Q: What does rVV10 give for triclinic MnPtSe4 (P-1)?
A: The crystal density is 7.218 g/cc, the average distance from each atom to its closest neighbor is 2.523 Å, the unit-cell edge length a is 3.716 Å, the unit-cell parameter b is 6.408 Å, the lattice constant c is 6.590 Å and the mean distance between the selenium site and the 3 closest atoms is 2.541 Å.